formula	symmetry	case	functional	d_min(Si–S), q = 0 [Å]	displacement of Si from the lattice site in charge state 0 [Å]
zinc-blende ZnS	F-43m	Si on Zn's site	HSE06 hybrid DFT	2.28	1.39